First-principles data

* gaseous Pd(OH)2⁻, doublet, anion of: dihydroxopalladium: ωB97X-D3(BJ) Pd–O distance (center to ligand) 1.983 Å, angle O-Pd-O 180 degrees
* gaseous Pd(OH), name: hydroxopalladium: ωB97X-D3(BJ) internuclear separation R(Pd–O) 1.948 Å